TaRu3Al2 (P4/mmm), (110) surface, 8.7 Å film by DFT (PBEsol) → surface energy 2.67 J/m²